Simulation summary

calcium titanium oxide Ca6TiO8 [Fm-3m] by HSE06 -> complexity factor of the holes in HSE06 1.6, hole mass in HSE06, in the lightest direction 3.31 mₑ, hole mass in HSE06, in the heaviest direction 3.31 mₑ, least vertical distance from the holes' band to the next, near its edge, in HSE06 0.00 eV, assured complexity factor of the holes in HSE06 1.6, assured density-of-states mass of the holes in HSE06 4.45 mₑ